Calculated properties

formula	symmetry	case	functional	work function Φ [eV]
Zr$_2$BTe(11$\bar{2}$0) surface	P6$_3$/mmc, No. 194	slab thickness = 9.0 Å	GGA-PBEsol	3.97